[HSE06 on r2SCAN geometries] AlN [P63mc], S on N's site at the I1 stacking fault on (0001), charge +1 (remark: not checked against measurements): dopant segregation energy at the site closest to the fault plane, taken from the side of the polar fault with the lower dopant energy, negative values meaning segregation is favored = 0.007 eV, minimum segregation energy over sites near the planar fault, for the side of the polar fault on which the defect has the lower energy, negative if bound to the fault = -0.031 eV
[r²SCAN] Os [P63/mmc], Ti on Os's site at the I2 stacking fault on (0001) (remark: not checked against measurements): segregation energy at the site closest to the fault plane (negative = bound) = -0.313 eV
[r2SCAN (VASP)] CSi [#186], Ti_Si at the (4,4) quadruple Shockley stacking fault (4SSF) on (0001), 4H polytype, Zhdanov numbers counted towards the Si face, charge 0 (remark: not checked against measurements): segregation energy E_seg from a cubic site in the bulk to the site nearest the stacking-fault plane (negative values indicate attraction) = 0.103 eV, segregation energy E_seg from the bulk cubic (k) site to the most favourable site near the fault (negative for binding) = 0.007 eV
[r²SCAN] Ir [Fm-3m], Li on Ir's site at the intrinsic stacking fault on (111) (remark: not checked against measurements): segregation energy at the site closest to the fault plane (negative = bound) = -0.412 eV
[r2SCAN+rVV10 on rescaled rev-vdW-DF2 geometries] one As atom filling a single Ni vacancy 0.3 Å beneath the Ni/Si-terminated (111) facet of NiSi, axes b < a < c, As relaxes off the site (remark: the same calculation in rev-vdW-DF2 missed its lab check on pure metals; reference state: metastable, as a structure with a displaced host atom lies over 1 eV lower): E_segr from a like site at 4.0 Å depth to this site (negative if exothermic) = -3.17 eV
[r2SCAN+rVV10 on rescaled rev-vdW-DF2 geometries] I in place of one Si atom 3.0 Å below the Co/Si-terminated CoSi(100) surface (remark: the same calculation in rev-vdW-DF2 missed its lab check on pure metals; the slab may have a lower magnetic state): E_segr from a like site at 4.4 Å depth to this site (negative if exothermic) = -0.45 eV
[BEEF-vdW on rescaled rev-vdW-DF2 geometries] As in place of one Nb atom 0.7 Å below the Si-terminated NbSi2(10-12) surface, As relaxes off the site (remark: the same calculation in rev-vdW-DF2 missed its lab check on pure metals; reference state: metastable, as a structure with a displaced host atom lies lower): E_segr from a like site at 4.1 Å depth to this site (negative if exothermic) = -2.86 eV
[r²SCAN] ZnTe [F-43m], Ca on Zn's site at the intrinsic stacking fault on (111), charge 0 (remark: not checked against measurements): segregation energy at the site closest to the fault plane (negative = bound) = -0.098 eV, change in fault energy per 1% of sites, estimated for a dilute random solid solution = -1.3 mJ/m²
[PBEsol on r2SCAN geometries] Ru [P63/mmc], Y on Ru's site at the top of the slip by 1/3[-12-10] on (10-10) (remark: not checked against measurements; the reference site may not be converged): segregation energy at the site closest to the fault plane (negative = bound) = -1.389 eV
[PBEsol on r2SCAN geometries] AlRu [#221], molybdenum on a ruthenium site at an antiphase domain boundary lying on (112), with a shift of 1/2[11-1], after sliding sideways from the ideal structure (remark: not checked against measurements): segregation energy at the site closest to the fault plane (negative = bound) = -1.050 eV
[PBEsol on r2SCAN geometries] ZnO [P63mc], Fe on Zn's site at the I2 stacking fault on (0001), charge +1 (remark: not checked against measurements): dopant segregation energy at the site closest to the fault plane, taken from the side of the polar fault with the lower dopant energy, negative values meaning segregation is favored = 0.102 eV, minimum segregation energy over sites near the planar fault, for the side of the polar fault on which the defect has the lower energy, negative if bound to the fault = 0.009 eV
[r²SCAN] Re [#194], arsenic on a rhenium site at an I2-type (0001) stacking fault (remark: not checked against measurements; the reference site may not be converged): segregation energy at the site closest to the fault plane (negative = bound) = 0.365 eV, minimum segregation energy among sites near the fault, negative if attractive = 0.033 eV
[PBEsol on r2SCAN geometries] W [#229], Re replacing W at the peak of the γ-surface path for a 1/2[11-1] displacement on (112) (remark: not checked against measurements): segregation energy at the site closest to the fault plane (negative = bound) = -0.352 eV
[RPBE on rescaled rev-vdW-DF2 geometries] Ge in place of one Ta atom 0.6 Å below the N-terminated ε-TaN(10-11) surface, Ge relaxes off the site (remark: the same calculation in rev-vdW-DF2 missed its lab check on pure metals; reference state: metastable, as a structure with a displaced host atom lies lower): E_segr from a like site at 3.7 Å depth to this site (negative if exothermic) = -3.82 eV
[r²SCAN] Rh [#225], Zn replacing Rh at the peak of the γ-surface path for a 1/6[11-2] displacement on (111) (remark: not checked against measurements): segregation energy at the site closest to the fault plane (negative = bound) = -0.104 eV, change in fault energy per 1% of sites, estimated for a dilute random solid solution = -5.6 mJ/m²
[RPBE on rescaled rev-vdW-DF2 geometries] F in place of one Ni atom in the top plane of the Ni-terminated δ-Ni2Si(100) surface, axes b < a < c, F relaxes off the site (remark: the same calculation in rev-vdW-DF2 missed its lab check on pure metals): E_segr from a like site at 4.4 Å depth to this site (negative if exothermic) = -3.91 eV
[BEEF-vdW on rescaled rev-vdW-DF2 geometries] As_Rh substitutional defect 0.5 Å beneath the Si-terminated MnP-type RhSi(011) surface, axes b < a < c, As relaxes off the site (remark: the same calculation in rev-vdW-DF2 missed its lab check on pure metals; metastable, as the impurity lies lower away from the site; reference state: a whole plane shifted sideways, so it may depend on the slab's size): E_segr from a like site at 3.3 Å depth to this site (negative if exothermic) = -1.43 eV
[RPBE on r2SCAN geometries] Hf [#194], cadmium on a hafnium site at an I2-type (0001) stacking fault (remark: not checked against measurements): segregation energy at the site closest to the fault plane (negative = bound) = -0.305 eV
[PBEsol on r2SCAN geometries] Mo [Im-3m], Ni on Mo's site at the top of the slip by 1/2[11-1] on (112) (remark: not checked against measurements): segregation energy at the site closest to the fault plane (negative = bound) = -0.897 eV
[HSE06 on r2SCAN geometries] GaN [#186], aluminum on a gallium site at an I2-type (0001) stacking fault, charge 0 (remark: not checked against measurements): segregation energy at the site closest to the fault plane (negative = bound) = 0.017 eV, minimum segregation energy among sites near the fault, negative if attractive = 0.001 eV
[PBEsol on r2SCAN geometries] Ag [#225], Re_Ag at the (111) intrinsic stacking fault (remark: not checked against measurements; this method finds another magnetic state): segregation energy at the site closest to the fault plane (negative = bound) = 0.095 eV, minimum segregation energy among sites near the fault, negative if attractive = 0.000 eV
[r²SCAN] Ta [#229], Ru solute atom at an Ta lattice site, coherent TB on (112),, after sliding sideways from the ideal structure (remark: not checked against measurements): segregation energy at the site closest to the fault plane (negative = bound) = 0.290 eV, minimum segregation energy among sites near the fault, negative if attractive = 0.100 eV
[PBEsol on r2SCAN geometries] Cu [#225], Ru replacing Cu at the peak of the γ-surface path for a 1/6[11-2] displacement on (111) (remark: not checked against measurements): segregation energy at the site closest to the fault plane (negative = bound) = 0.017 eV, minimum segregation energy among sites near the fault, negative if attractive = -0.009 eV
[PBEsol on rescaled r2SCAN geometries (VASP)] Ge [#227], Ga_Ge at the (111) intrinsic stacking fault, charge -1 (remark: not checked against measurements): segregation energy at the site closest to the fault plane (negative = bound) = 0.026 eV, minimum segregation energy among sites near the fault, negative if attractive = 0.010 eV